Relaxed structures from a DFT study of interstitial V at the perfect screw dislocation in Si (Fd-3m)

They can include metastable forms and reference structures, such as a clean host or a free molecule. Learned potentials proposed many of the starting structures, and made any amorphous part.

The defect in the dipole's cell (Si576V, net moment 3 μB), relaxed in r2SCAN:
577
Lattice="20.3435 -18.8596 1.9249 19.8426 18.8596 -1.9245 0 0 15.3992" pbc="T T T"
Si 28.892 9.818 -0.961
Si 13.284 8.965 -0.686
Si 26.657 9.081 -0.74
Si 24.429 5.961 -0.552
Si 13.28 6.609 -0.624
Si 15.503 9.773 -0.553
Si 24.412 13.012 -0.577
Si 17.762 5.881 -0.465
Si 19.979 6.69 -0.459
Si 19.971 9.046 -0.498
Si 22.192 9.854 -0.543
Si 15.502 12.131 -0.518
Si 22.187 12.21 -0.488
Si 17.72 12.935 -0.445
Si 17.791 3.527 -0.324
Si 17.698 15.29 -0.313
Si 19.909 16.107 -0.292
Si 15.739 0.366 -0.027
Si 39.058 0.387 0.01
Si 19.848 18.458 -0.045
Si 13.575 -0.453 0.051
Si 5.597 0.439 0.082
Si 28.777 0.521 0.29
Si 24.626 -3.53 0.361
Si 13.508 -2.812 0.361
Si 26.936 -2.756 0.426
Si 5.487 2.783 0.361
Si 34.523 3.471 0.385
Si 32.305 2.65 0.506
Si 11.322 -3.701 0.644
Si 7.72 3.504 0.612
Si 11.309 -6.02 0.718
Si 7.713 5.877 0.709
Si 30.016 6.675 0.839
Si 29.145 -9.039 0.932
Si 29.142 -6.673 0.868
Si 30.023 9.033 0.916
Si 9.057 -6.683 1.041
Si 9.927 9.009 0.98
Si 9.927 6.646 1.056
Si 31.358 -5.908 1.193
Si 27.768 3.698 1.231
Si 27.764 6.016 1.16
Si 12.161 9.759 1.196
Si 25.545 9.853 1.234
Si 31.343 -3.534 1.291
Si 14.41 5.845 1.347
Si 25.545 12.217 1.298
Si 6.764 -2.665 1.378
Si 12.206 2.676 1.352
Si 16.631 6.648 1.437
Si 23.316 6.722 1.392
Si 16.625 9.004 1.388
Si 23.314 9.076 1.365
Si 18.845 9.809 1.428
Si 14.379 12.912 1.395
Si 4.544 -3.486 1.499
Si 33.575 -2.803 1.537
Si 25.556 2.885 1.495
Si 14.426 3.487 1.493
Si 21.101 5.911 1.472
Si 18.837 12.165 1.474
Si 21.054 12.972 1.462
Si 10.289 -0.551 1.605
Si 18.915 2.742 1.633
Si 21.125 3.555 1.603
Si 21.026 15.325 1.604
Si 33.467 -0.459 1.812
Si 23.354 -0.364 1.909
Si 2.196 0.415 1.907
Si 12.409 0.353 1.885
Si 18.993 0.393 1.906
Si 35.694 0.359 1.91
Si 25.52 0.572 1.857
Si 16.787 -0.428 1.956
Si 6.677 -0.341 2.029
Si 19.155 -16.122 2.18
Si 21.367 -15.308 2.203
Si 21.208 -3.566 2.212
Si 16.835 -2.78 2.189
V 25.646 -1.93 2.246
Si 21.347 -12.954 2.335
Si 19.086 -6.705 2.344
Si 14.623 -3.588 2.292
Si 23.394 -2.762 2.263
Si 35.651 2.703 2.262
Si 4.361 3.571 2.288
Si 16.881 -12.221 2.372
Si 23.566 -12.154 2.413
Si 16.875 -9.863 2.424
Si 23.566 -9.797 2.448
Si 19.098 -9.061 2.385
Si 14.635 -5.943 2.421
Si 21.312 -5.917 2.36
Si 14.656 -13.025 2.461
Si 25.788 -6.65 2.52
Si 10.157 -2.774 2.512
Si 31.158 3.489 2.548
Si 12.416 -9.089 2.62
Si 25.788 -9.001 2.587
Si 12.42 -6.74 2.629
Si 28.025 -3.512 2.582
Si 28.01 -5.872 2.734
Si 8.815 2.864 2.659
Si 31.153 5.852 2.689
Si 28.818 0.578 2.795
Si 8.712 0.558 2.934
Si 28.893 9.829 2.896
Si 7.936 -5.866 3.033
Si 11.06 5.845 3.048
Si 32.508 -6.75 3.115
Si 28.913 2.878 3.077
Si 26.657 6.718 3.148
Si 26.661 9.076 3.138
Si 7.948 -3.498 3.154
Si 30.229 -2.754 3.227
Si 11.063 3.479 3.186
Si 13.284 6.634 3.232
Si 13.278 8.996 3.169
Si 24.429 5.947 3.314
Si 19.969 9.036 3.35
Si 15.503 9.782 3.298
Si 22.189 9.844 3.307
Si 15.496 12.138 3.332
Si 24.408 13 3.262
Si 24.44 3.594 3.446
Si 17.755 5.872 3.383
Si 19.975 6.68 3.389
Si 22.185 12.2 3.36
Si 17.715 12.943 3.406
Si 34.709 -3.592 3.45
Si 3.394 -2.718 3.482
Si 15.565 2.699 3.474
Si 22.239 2.768 3.546
Si 17.78 3.516 3.521
Si 17.691 15.299 3.54
Si 36.921 -2.784 3.552
Si 19.902 16.11 3.563
Si 3.241 -0.378 3.822
Si 36.871 -0.431 3.783
Si 26.811 -0.279 3.758
Si 15.61 0.358 3.831
Si 22.303 0.414 3.83
Si 39.078 0.385 3.834
Si 19.829 18.459 3.829
Si 13.385 -0.46 3.932
Si 20.109 -0.397 3.856
Si 5.407 0.434 3.901
Si 32.49 0.357 3.858
Si 22.494 -16.095 4.102
Si 18.028 -15.345 4.138
Si 17.947 -3.569 4.133
Si 20.156 -2.746 4.128
Si 30.369 -0.542 4.147
Si 13.493 -2.804 4.21
Si 5.473 2.792 4.213
Si 34.515 3.487 4.249
Si 18.006 -12.988 4.277
Si 24.688 -12.936 4.341
Si 20.228 -12.181 4.269
Si 20.224 -9.823 4.313
Si 15.757 -6.726 4.334
Si 22.451 -6.66 4.314
Si 17.976 -5.924 4.263
Si 24.685 -3.517 4.271
Si 13.54 -12.239 4.432
Si 15.759 -9.083 4.365
Si 22.449 -9.021 4.36
Si 24.687 -5.871 4.407
Si 32.292 2.683 4.388
Si 26.913 -12.16 4.514
Si 13.54 -9.887 4.499
Si 26.914 -9.806 4.53
Si 11.261 -3.527 4.459
Si 26.931 -2.658 4.451
Si 7.659 3.679 4.5
Si 11.268 -5.901 4.554
Si 7.672 5.997 4.577
Si 29.149 -6.698 4.712
Si 30.017 6.651 4.682
Si 29.143 -9.055 4.777
Si 9.932 9.018 4.832
Si 30.019 9.015 4.76
Si 9.051 -6.668 4.9
Si 9.925 6.66 4.902
Si 31.398 -6.02 5.024
Si 27.799 5.886 5.026
Si 31.4 -3.7 5.091
Si 27.806 3.51 5.12
Si 12.159 9.776 5.071
Si 25.53 9.874 5.083
Si 6.773 -2.697 5.199
Si 12.215 2.646 5.229
Si 14.409 5.832 5.194
Si 23.31 6.717 5.247
Si 16.625 9.001 5.236
Si 23.31 9.073 5.217
Si 25.53 12.227 5.151
Si 4.551 -3.503 5.337
Si 14.434 3.469 5.346
Si 21.095 5.907 5.322
Si 16.63 6.642 5.286
Si 18.847 9.808 5.275
Si 18.841 12.165 5.319
Si 14.382 12.915 5.254
Si 21.061 12.975 5.309
Si 33.589 -2.81 5.376
Si 25.573 2.793 5.36
Si 21.038 15.331 5.448
Si 8.692 0.528 5.455
Si 18.905 2.738 5.479
Si 21.115 3.551 5.452
Si 33.658 -0.451 5.69
Si 6.572 -0.374 5.734
Si 18.973 0.387 5.73
Si 25.677 0.452 5.681
Si 16.783 -0.434 5.758
Si 23.462 -0.374 5.757
Si 2.194 0.414 5.806
Si 35.824 0.361 5.767
Si 12.304 0.321 5.879
Si 19.162 -16.125 6.024
Si 21.375 -15.317 6.049
Si 16.824 -2.783 6.032
Si 14.615 -3.595 6.138
Si 21.305 -3.533 6.066
Si 23.523 -2.71 6.113
Si 35.672 2.702 6.104
Si 4.358 3.569 6.144
Si 21.353 -12.961 6.183
Si 16.882 -12.212 6.225
Si 19.102 -9.051 6.237
Si 19.098 -6.695 6.196
Si 21.319 -5.889 6.21
Si 14.66 -13.015 6.322
Si 23.573 -12.162 6.263
Si 16.879 -9.855 6.277
Si 23.568 -9.807 6.298
Si 14.633 -5.949 6.262
Si 12.407 -9.09 6.443
Si 25.797 -9.032 6.434
Si 12.409 -6.733 6.431
Si 25.794 -6.674 6.375
Si 8.824 2.749 6.366
Si 31.119 3.48 6.43
Si 28.028 -3.55 6.455
Si 10.166 -2.884 6.505
Si 31.132 5.85 6.549
Si 28.02 -5.905 6.577
Si 30.358 -0.575 6.663
Si 28.89 9.815 6.74
Si 10.27 -0.58 6.783
Si 7.918 -5.863 6.892
Si 30.267 -2.884 6.945
Si 11.044 5.84 6.891
Si 32.504 -6.728 7.009
Si 7.917 -3.498 7.033
Si 11.032 3.473 7.008
Si 26.65 6.727 6.951
Si 13.284 8.965 7.012
Si 26.655 9.075 6.961
Si 28.909 2.755 7.069
Si 13.28 6.609 7.075
Si 15.503 9.774 7.146
Si 24.411 13.011 7.123
Si 17.762 5.878 7.235
Si 24.434 5.932 7.158
Si 19.979 6.686 7.241
Si 19.971 9.043 7.201
Si 22.192 9.85 7.158
Si 15.504 12.131 7.18
Si 22.186 12.208 7.212
Si 34.704 -3.591 7.302
Si 3.414 -2.72 7.323
Si 15.581 2.706 7.332
Si 24.447 3.577 7.283
Si 17.721 12.936 7.254
Si 36.915 -2.782 7.41
Si 22.237 2.768 7.391
Si 17.79 3.524 7.376
Si 17.7 15.29 7.384
Si 19.91 16.108 7.406
Si 32.392 0.321 7.565
Si 22.287 0.415 7.631
Si 3.371 -0.377 7.68
Si 20.082 -0.402 7.685
Si 26.667 -0.38 7.712
Si 36.87 -0.433 7.681
Si 15.737 0.365 7.671
Si 39.059 0.387 7.708
Si 19.849 18.459 7.654
Si 13.573 -0.454 7.75
Si 5.596 0.438 7.782
Si 22.488 -16.093 7.963
Si 18.039 -15.339 7.983
Si 17.95 -3.566 7.973
Si 20.163 -2.752 7.95
Si 28.781 0.534 7.986
Si 18.012 -12.985 8.124
Si 20.231 -12.181 8.115
Si 17.969 -5.922 8.109
Si 24.65 -3.514 8.101
Si 13.505 -2.812 8.062
Si 5.487 2.782 8.061
Si 34.522 3.471 8.086
Si 24.691 -12.936 8.201
Si 20.225 -9.826 8.16
Si 15.753 -9.082 8.216
Si 22.446 -9.024 8.206
Si 15.749 -6.725 8.185
Si 22.442 -6.668 8.157
Si 32.303 2.648 8.206
Si 13.523 -12.231 8.285
Si 13.524 -9.866 8.347
Si 24.664 -5.871 8.251
Si 11.321 -3.703 8.344
Si 26.865 -2.702 8.253
Si 7.719 3.502 8.313
Si 26.907 -12.14 8.413
Si 26.913 -9.791 8.409
Si 11.308 -6.022 8.417
Si 7.713 5.876 8.411
Si 30.012 6.67 8.54
Si 29.15 -9.054 8.635
Si 29.156 -6.694 8.565
Si 30.021 9.029 8.616
Si 9.056 -6.686 8.741
Si 9.931 9.001 8.682
Si 9.929 6.64 8.758
Si 31.365 -5.908 8.893
Si 27.747 3.686 8.936
Si 27.76 6.005 8.862
Si 12.163 9.756 8.896
Si 25.544 9.852 8.933
Si 31.361 -3.533 8.986
Si 14.409 5.845 9.047
Si 25.545 12.216 8.997
Si 6.764 -2.666 9.078
Si 12.206 2.676 9.053
Si 16.631 6.648 9.136
Si 23.319 6.714 9.093
Si 16.624 9.004 9.087
Si 23.315 9.071 9.065
Si 18.844 9.81 9.126
Si 14.383 12.912 9.095
Si 4.544 -3.486 9.199
Si 33.588 -2.803 9.233
Si 25.56 2.799 9.215
Si 14.426 3.486 9.193
Si 21.101 5.908 9.172
Si 18.836 12.165 9.173
Si 21.053 12.974 9.16
Si 10.29 -0.551 9.305
Si 18.914 2.739 9.333
Si 21.124 3.552 9.302
Si 21.025 15.326 9.303
Si 33.475 -0.458 9.51
Si 25.5 0.442 9.542
Si 23.338 -0.38 9.612
Si 2.197 0.416 9.607
Si 12.41 0.353 9.586
Si 18.988 0.389 9.603
Si 35.699 0.36 9.61
Si 16.783 -0.431 9.655
Si 6.677 -0.341 9.729
Si 19.156 -16.121 9.879
Si 21.367 -15.307 9.903
Si 21.281 -3.541 9.911
Si 16.836 -2.784 9.885
Si 21.347 -12.953 10.035
Si 19.091 -6.702 10.041
Si 14.624 -3.59 9.99
Si 23.49 -2.722 9.955
Si 35.653 2.704 9.961
Si 4.361 3.572 9.987
Si 16.88 -12.221 10.072
Si 23.567 -12.152 10.113
Si 16.876 -9.863 10.124
Si 23.568 -9.795 10.147
Si 19.098 -9.059 10.084
Si 14.634 -5.945 10.12
Si 21.31 -5.895 10.054
Si 14.656 -13.026 10.161
Si 25.793 -6.636 10.222
Si 10.156 -2.775 10.212
Si 31.152 3.482 10.249
Si 12.414 -9.091 10.32
Si 25.788 -8.991 10.286
Si 12.419 -6.742 10.329
Si 28.044 -3.507 10.281
Si 28.029 -5.874 10.417
Si 8.815 2.863 10.359
Si 31.15 5.847 10.389
Si 28.799 0.562 10.507
Si 8.713 0.557 10.634
Si 28.893 9.829 10.596
Si 7.936 -5.867 10.733
Si 32.513 -6.752 10.814
Si 28.904 2.869 10.775
Si 11.061 5.844 10.751
Si 26.658 6.72 10.846
Si 26.661 9.077 10.837
Si 7.948 -3.498 10.854
Si 30.25 -2.773 10.925
Si 11.063 3.478 10.887
Si 13.284 6.633 10.932
Si 13.279 8.995 10.87
Si 24.434 5.941 11.015
Si 19.968 9.039 11.048
Si 15.504 9.781 10.998
Si 22.188 9.848 11.002
Si 15.497 12.138 11.033
Si 24.408 13.001 10.961
Si 34.718 -3.592 11.148
Si 24.448 3.586 11.137
Si 17.755 5.873 11.082
Si 19.974 6.683 11.087
Si 22.184 12.203 11.057
Si 17.715 12.943 11.107
Si 3.393 -2.717 11.181
Si 15.566 2.699 11.174
Si 22.24 2.776 11.248
Si 17.78 3.517 11.22
Si 17.69 15.299 11.242
Si 36.927 -2.783 11.251
Si 19.902 16.111 11.263
Si 26.766 -0.326 11.423
Si 3.241 -0.378 11.521
Si 36.874 -0.43 11.483
Si 15.613 0.357 11.532
Si 22.288 0.426 11.518
Si 39.08 0.386 11.534
Si 19.829 18.46 11.53
Si 13.387 -0.46 11.634
Si 20.102 -0.398 11.557
Si 5.407 0.435 11.6
Si 32.495 0.355 11.555
Si 22.494 -16.094 11.801
Si 18.028 -15.345 11.838
Si 17.952 -3.569 11.826
Si 20.161 -2.75 11.802
Si 30.376 -0.55 11.831
Si 24.637 -3.491 11.942
Si 13.495 -2.804 11.908
Si 5.473 2.793 11.913
Si 34.516 3.487 11.948
Si 18.006 -12.989 11.976
Si 24.689 -12.935 12.04
Si 20.227 -12.182 11.969
Si 20.222 -9.824 12.011
Si 15.757 -6.727 12.033
Si 22.441 -6.661 12.004
Si 17.975 -5.924 11.958
Si 26.85 -2.656 12.04
Si 13.537 -12.242 12.131
Si 15.758 -9.084 12.064
Si 22.445 -9.021 12.056
Si 24.664 -5.853 12.101
Si 32.294 2.68 12.085
Si 26.912 -12.156 12.213
Si 13.539 -9.889 12.199
Si 26.913 -9.801 12.228
Si 11.262 -3.527 12.158
Si 7.659 3.68 12.199
Si 11.268 -5.901 12.253
Si 7.672 5.998 12.275
Si 29.154 -6.701 12.401
Si 30.017 6.652 12.381
Si 29.144 -9.057 12.475
Si 9.93 9.022 12.534
Si 30.02 9.015 12.46
Si 9.052 -6.667 12.599
Si 9.924 6.663 12.602
Si 31.403 -6.026 12.724
Si 27.799 5.889 12.724
Si 31.423 -3.706 12.787
Si 27.804 3.514 12.817
Si 12.159 9.774 12.772
Si 25.53 9.878 12.781
Si 6.773 -2.696 12.898
Si 12.216 2.646 12.93
Si 14.41 5.832 12.895
Si 23.306 6.73 12.936
Si 16.626 9.002 12.936
Si 23.308 9.082 12.912
Si 25.531 12.23 12.85
Si 4.551 -3.502 13.036
Si 14.435 3.469 13.046
Si 21.094 5.917 13.02
Si 16.631 6.643 12.986
Si 18.847 9.81 12.975
Si 18.841 12.167 13.019
Si 14.379 12.914 12.955
Si 21.061 12.977 13.008
Si 33.603 -2.811 13.077
Si 25.57 2.799 13.063
Si 21.117 3.562 13.15
Si 21.038 15.332 13.148
Si 8.693 0.528 13.155
Si 18.908 2.744 13.179
Si 33.66 -0.452 13.39
Si 6.573 -0.373 13.434
Si 23.455 -0.369 13.44
Si 18.98 0.394 13.434
Si 25.668 0.455 13.37
Si 16.789 -0.431 13.462
Si 2.195 0.414 13.506
Si 35.826 0.361 13.467
Si 12.306 0.321 13.579
Si 19.164 -16.124 13.724
Si 21.376 -15.315 13.748
Si 16.827 -2.782 13.726
Si 14.617 -3.594 13.836
Si 21.286 -3.533 13.758
Si 23.495 -2.707 13.804
Si 35.673 2.702 13.803
Si 4.358 3.571 13.843
Si 21.354 -12.959 13.882
Si 16.882 -12.213 13.925
Si 19.1 -9.052 13.936
Si 19.094 -6.696 13.893
Si 21.313 -5.888 13.904
Si 14.659 -13.016 14.021
Si 23.574 -12.158 13.962
Si 16.878 -9.856 13.976
Si 23.567 -9.802 13.995
Si 14.634 -5.949 13.961
Si 28.066 -3.538 14.017
Si 12.408 -9.09 14.142
Si 25.795 -9.021 14.131
Si 12.41 -6.732 14.131
Si 25.786 -6.656 14.065
Si 8.824 2.75 14.065
Si 31.118 3.475 14.128
Si 10.167 -2.884 14.204
Si 31.131 5.847 14.248
Si 28.018 -5.895 14.26
Si 30.357 -0.576 14.352
Si 10.271 -0.579 14.482
Si 7.919 -5.861 14.591
Si 30.281 -2.882 14.633
Si 11.044 5.842 14.591
Si 26.652 6.734 14.647
Si 32.501 -6.731 14.712
Si 7.918 -3.496 14.732
Si 11.032 3.474 14.708
Si 28.905 2.748 14.762
Si 34.702 -3.593 15.008
Si 3.414 -2.719 15.023
Si 15.582 2.708 15.032
Si 24.436 3.615 14.962
Si 36.913 -2.782 15.114
Si 22.238 2.782 15.088
Si 32.391 0.323 15.263
Si 22.317 0.429 15.322
Si 3.371 -0.376 15.38
Si 20.102 -0.388 15.392
Si 26.647 -0.374 15.409
Si 36.868 -0.433 15.382
Si 20.15 -2.74 15.636
Si 22.488 -16.092 15.663
Si 18.04 -15.339 15.682
Si 17.941 -3.562 15.674
Si 18.012 -12.985 15.823
Si 20.231 -12.182 15.814
Si 17.97 -5.92 15.808
Si 24.69 -12.934 15.899
Si 20.223 -9.827 15.858
Si 15.752 -9.082 15.915
Si 22.445 -9.027 15.905
Si 15.749 -6.724 15.885
Si 22.435 -6.671 15.851
Si 13.522 -12.232 15.984
Si 13.523 -9.867 16.047
Si 24.659 -5.879 15.956
Si 26.907 -12.137 16.11
Si 26.911 -9.787 16.104
